{"compound": "clean NiSi(010) (Pnma setting, b the shortest axis)", "system": "surface Ni atom (bonded to 4 Si, and to Cl and Ta of the adsorbate; 0.4 Å above the adsorbate-free surface's top heavy atom) beside reacted TaCl5 (split into Cl3Ta (on Ni and Si) and 2 × Cl (on Si)), coverage 0.89 × 10¹⁴ cm⁻²", "method": "PBEsol ΔSCF on r²SCAN+rVV10 geometries", "remark": "its lab check passed, but had no case like this; the thin slab distorts; the surface is metastable, as it has a lower form; other products may be lower", "Ni 2p3/2 BE shift from the substrate signal [eV]": -0.75}